DFT results

Cu2BiLaO2Se2 (P4mm) | r²SCAN | bulk over shear modulus: 2.87 | longitudinal sound speed: 3.92 km/s | transverse sound speed: 1.91 km/s | mean sound speed: 2.15 km/s | Debye temperature: 245 K | minimum lattice thermal conductivity: 0.63 W/(m K)